DFT results

1. c-In$_2$O$_3$, Cr-for-In substitution (Cr$_{\mathrm{In}}$), C2-symmetric In site, charge +1, 2 unpaired electrons, no free-carrier scattering, 1e20 defects/cm³: PBEsol (partly with r²SCAN force constants) + T-matrix and Boltzmann transport (remark: the same calculation in r2SCAN missed its lab check on dopants that give free carriers; the defect's scattering is probably a little low; leaves out scattering by the defect's spin or reorientation) phonon thermal conductivity degradation (T = 300 K) 7.0 %, additional thermal resistivity at room temperature 5.8 m K/kW
2. m-ZrO$_2$, N-for-O substitution (N$_{\mathrm{O}}$), O_3c site, defect charge -1, N$_{def}$ = 1×10²⁰ cm⁻³, scattering by carriers omitted, directional average: PBEsol (partly with r²SCAN force constants) + T-matrix and Boltzmann transport (remark: the same calculation in r2SCAN missed its lab check on dopants that give free carriers; the defect's scattering is probably a little low; the host's anharmonic force constants fit less well than usual) phonon thermal conductivity degradation (T = 300 K) 2.1 %, additional thermal resistivity at room temperature 2.0 m K/kW
3. zinc-blende InAs in F-43m, P on As's site, neutral, 1e20 defects/cm³: PBEsol (partly with r²SCAN force constants) + T-matrix and Boltzmann transport (remark: the same calculation in r2SCAN missed its lab check; the host's gap nearly or wholly closes in this functional) phonon thermal conductivity degradation (T = 300 K) 9.9 %, additional thermal resistivity at room temperature 5.3 m K/kW
4. zincite (ZnO), C-for-Zn substitution (C$_{\mathrm{Zn}}$), q = +2, C relaxed off-site, no electron–phonon scattering, defect density 1e20 cm⁻³, isotropic average: PBEsol (partly with r²SCAN force constants) + T-matrix and Boltzmann transport (remark: the same calculation in r2SCAN missed its lab check on dopants that give free carriers; the defect's scattering is probably a little low; rough, as an atom is too loosely held to be harmonic) phonon thermal conductivity degradation (T = 300 K) 67 %, additional thermal resistivity at room temperature 44 m K/kW
5. diamond-cubic Ge in Fd-3m, Pt on Ge's site, neutral, 1e20 defects/cm³: HSE06 (partly with r²SCAN force constants) + T-matrix and Boltzmann transport (remark: the same calculation in r2SCAN missed its lab check; rough, as its electronic state depends on the k-points; rough, as an atom is too loosely held to be harmonic; the force constants are rough) phonon thermal conductivity degradation (T = 300 K) 76 %, additional thermal resistivity at room temperature 48 m K/kW
6. c-Si, substitutional Er (Er$_{\mathrm{Si}}$), 1×10²⁰ cm⁻³ defects in the +1 charge state, Er displaced from the lattice site on relaxation, without phonon–carrier scattering: r²SCAN + T-matrix and Boltzmann transport (remark: this method missed its lab check on dopants that give free carriers; rough, as its electronic state depends on the k-points; sensitive to a small gap between the defect's levels) phonon thermal conductivity degradation (T = 300 K) 73 %, additional thermal resistivity at room temperature 16 m K/kW
7. zinc-blende GaSb in F-43m, P on Sb's site, neutral, 1e20 defects/cm³: HSE06 (partly with r²SCAN force constants) + T-matrix and Boltzmann transport (remark: the same calculation in r2SCAN missed its lab check) phonon thermal conductivity degradation (T = 300 K) 28 %, additional thermal resistivity at room temperature 9.5 m K/kW
8. ZB GaAs, vanadium-for-Ga substitution, neutral charge state, spin moment 2 μ$_B$, defect density 1×10²⁰ cm⁻³: HSE06 (partly with r²SCAN force constants) + T-matrix and Boltzmann transport (remark: the same calculation in r2SCAN missed its lab check; leaves out scattering by the defect's spin or reorientation; from a small supercell, whose images affect the defect strongly) phonon thermal conductivity degradation (T = 300 K) 22 %, additional thermal resistivity at room temperature 6.1 m K/kW
9. MgO in Fm$\bar{3}$m, Cu-for-Mg substitution (Cu$_{\mathrm{Mg}}$), defect charge -1, concentration 1e20 cm⁻³, carrier-phonon scattering not included: HSE06 (partly with r²SCAN force constants) + T-matrix and Boltzmann transport (remark: the same calculation in r2SCAN missed its lab check on dopants that give free carriers; the defect's scattering is probably a little low) phonon thermal conductivity degradation (T = 300 K) 19 %, additional thermal resistivity at room temperature 4.2 m K/kW
10. corundum (Al$_2$O$_3$), Gd-for-Al substitution (Gd$_{\mathrm{Al}}$), charge state 0, defect concentration 1×10²⁰ cm⁻³, orientational average: PBEsol (partly with r²SCAN force constants) + T-matrix and Boltzmann transport (remark: the same calculation in r2SCAN missed its lab check; may not be converged in the phonon mesh) phonon thermal conductivity degradation (T = 300 K) 35 %, additional thermal resistivity at room temperature 15 m K/kW
11. beta-Si$_3$N$_4$, Ga-for-Si substitution (Ga$_{\mathrm{Si}}$), q = -1, defect density 1×10²⁰ cm⁻³, without phonon-carrier scattering, orientational average: PBEsol (partly with r²SCAN force constants) + T-matrix and Boltzmann transport (remark: the same calculation in r2SCAN missed its lab check on dopants that give free carriers; the defect's scattering is probably a little low; this method makes the pure crystal's conductivity far too high; a defect's relative effect may be much too large) phonon thermal conductivity degradation (T = 300 K) 52 %
12. GaInZnO$_4$ in R3m, B-for-Ga substitution (B$_{\mathrm{Ga}}$), ordered structure, charge state +2, off-center B, free-carrier scattering neglected, defect concentration 1 × 10²⁰ cm⁻³, directionally averaged: HSE06 (partly with r²SCAN force constants) + T-matrix and Boltzmann transport (remark: the same calculation in r2SCAN missed its lab check on dopants that give free carriers; the defect's scattering is probably a little low; the real, disordered material conducts heat much less well; probably a little high, from the phonon mesh) phonon thermal conductivity degradation (T = 300 K) 37 %, additional thermal resistivity at room temperature 23 m K/kW
13. beta-Ga2O3 in C2/m, Ta on Ga's site, octahedral Ga site, charge +2, no free-carrier scattering, 1e20 defects/cm³, averaged over directions: r²SCAN + T-matrix and Boltzmann transport (remark: this method missed its lab check on dopants that give free carriers; the defect's scattering is probably a little low; probably a little high, from the phonon mesh) phonon thermal conductivity degradation (T = 300 K) 27 %, additional thermal resistivity at room temperature 20 m K/kW
14. BN in F-43m, Zr on B's site, charge +1, no free-carrier scattering, 1e20 defects/cm³: HSE06 (partly with r²SCAN force constants) + T-matrix and Boltzmann transport (remark: the same calculation in r2SCAN missed its lab check on dopants that give free carriers; the defect's scattering is probably a little low; from a small supercell, whose images affect the defect strongly) phonon thermal conductivity degradation (T = 300 K) 68 %, additional thermal resistivity at room temperature 2.4 m K/kW
15. 4H-SiC in P6$_3$mc, interstitial Al atom (Al$_{\mathrm{i}}$), 4H structure, charge state +3, defect density 1e20 cm^-3, orientationally averaged, electron-phonon scattering not included: r²SCAN + T-matrix and Boltzmann transport (remark: this method missed its lab check on dopants that give free carriers; the defect's scattering is probably a little low) phonon thermal conductivity degradation (T = 300 K) 39 %, additional thermal resistivity at room temperature 1.5 m K/kW
16. w-AlN, Pb-for-Al substitution (Pb$_{\mathrm{Al}}$), q = +1, defect density 1×10²⁰ cm⁻³, without phonon-carrier scattering, orientational average: PBEsol (partly with r²SCAN force constants) + T-matrix and Boltzmann transport (remark: the same calculation in r2SCAN missed its lab check on dopants that give free carriers; the defect's scattering is probably a little low; from a small supercell, whose images affect the defect strongly) phonon thermal conductivity degradation (T = 300 K) 66 %, additional thermal resistivity at room temperature 6.1 m K/kW
17. wurtzite GaN in P6$_3$mc, Sb-for-Ga substitution (Sb$_{\mathrm{Ga}}$), q = +2, defect density 1×10²⁰ cm⁻³, without phonon-carrier scattering, orientational average: r²SCAN + T-matrix and Boltzmann transport (remark: this method missed its lab check on dopants that give free carriers; the defect's scattering is probably a little low) phonon thermal conductivity degradation (T = 300 K) 37 %, additional thermal resistivity at room temperature 2.5 m K/kW
18. sphalerite ZnSe, Sn-for-Zn substitution (Sn$_{\mathrm{Zn}}$), defect charge +2, concentration 1e20 cm⁻³, carrier-phonon scattering not included: HSE06 (partly with r²SCAN force constants) + T-matrix and Boltzmann transport (remark: the same calculation in r2SCAN missed its lab check on dopants that give free carriers; the defect's scattering is probably a little low; the change in the bonds probably reaches beyond the atoms calculated) phonon thermal conductivity degradation (T = 300 K) 22 %, additional thermal resistivity at room temperature 16 m K/kW
19. 3C-GaP, C-for-Ga substitution (C$_{\mathrm{Ga}}$), defect charge +1, concentration 1e20 cm⁻³, carrier-phonon scattering not included: HSE06 (partly with r²SCAN force constants) + T-matrix and Boltzmann transport (remark: the same calculation in r2SCAN missed its lab check on dopants that give free carriers; the defect's scattering is probably a little low) phonon thermal conductivity degradation (T = 300 K) 47 %, additional thermal resistivity at room temperature 7.7 m K/kW
20. C in Fd-3m, interstitial H, charge -1, no free-carrier scattering, 1e20 defects/cm³: PBEsol (partly with r²SCAN force constants) + T-matrix and Boltzmann transport (remark: the same calculation in r2SCAN missed its lab check on dopants that give free carriers; from a small supercell, whose images affect the defect strongly) phonon thermal conductivity degradation (T = 300 K) 53 %, additional thermal resistivity at room temperature 0.48 m K/kW
21. wurtzite BeO, C-for-Be substitution (C$_{\mathrm{Be}}$), q = +2, defect density 1×10²⁰ cm⁻³, without phonon-carrier scattering, orientational average: HSE06 (partly with r²SCAN force constants) + T-matrix and Boltzmann transport (remark: the same calculation in r2SCAN missed its lab check on dopants that give free carriers; the defect's scattering is probably a little low) phonon thermal conductivity degradation (T = 300 K) 51 %, additional thermal resistivity at room temperature 2.7 m K/kW
22. cubic BAs in F$\bar{4}$3m, N-for-As substitution (N$_{\mathrm{As}}$), 1E20 defects/cm3, defect charge -1 e, 1 unpaired e⁻, N relaxed away from the ideal site, free-carrier scattering not included: PBEsol (partly with r²SCAN force constants) + T-matrix and Boltzmann transport (remark: the same calculation in r2SCAN missed its lab check on dopants that give free carriers; leaves out scattering by the defect's spin or reorientation; from a small supercell, whose images affect the defect strongly) phonon thermal conductivity degradation (T = 300 K) 89 %, additional thermal resistivity at room temperature 6.4 m K/kW
23. zinc-blende AlAs, N-for-As substitution (N$_{\mathrm{As}}$), N$_{defect}$ = 1E+20 cm-3, zero defect charge: HSE06 (partly with r²SCAN force constants) + T-matrix and Boltzmann transport (remark: the same calculation in r2SCAN missed its lab check) phonon thermal conductivity degradation (T = 300 K) 52 %, additional thermal resistivity at room temperature 11 m K/kW
24. zinc-blende Ge$_{0.5}$Si$_{0.5}$, interstitial N atom (N$_{\mathrm{i}}$), ordered host, 1×10²⁰ defects per cm³ in charge state -1, excluding free-carrier scattering: PBEsol (partly with r²SCAN force constants) + T-matrix and Boltzmann transport (remark: the same calculation in r2SCAN missed its lab check on dopants that give free carriers; from a small supercell, whose images affect the defect strongly; the real, disordered material conducts heat much less well) phonon thermal conductivity degradation (T = 300 K) 64 %, additional thermal resistivity at room temperature 16 m K/kW